PET-MAD-S 1.6 (machine-learned potential) predicts that cubic GeSnO₃ (Pm-3m, No. 221) has a polycrystalline shear modulus in the Voigt-Reuss-Hill approximation of 79.00 GPa, a Young's modulus E in the Hill approximation of 206.8 GPa, an elastic modulus C11 of 329.5 GPa, an elastic modulus C12 of 105.2 GPa and an elastic modulus C44 of 62.28 GPa. DFT (LDA) predicts that hexagonal TaNb₂N₃ (P-6m2, No. 187) (+0.75% equibiaxial strain in (0001)) has an atomic volume of 10.6 A^3/atom.